Computed values

[PBEsol] monoclinic ordered BeSiAs1.5P0.5 (Pm), neutral point defect V_Si (next to 3 As and 1 P), supercell of 32 atoms: mean outward NN displacement Δr around the defect = -0.181 Å, maximum host-atom displacement = 0.303 Å